a bilayer of H-WSeTe (Te-W-Se from the bottom) on H-WSeTe (Se-W-Te from the bottom) in AbA BcB stacking (sites lettered from the bottom, anions in capitals) was studied in optB86b-vdW (remark: not checked against measurements), where its valence band maximum relative to the vacuum above equals -5.452 eV and its conduction band minimum relative to the vacuum above equals -4.208 eV.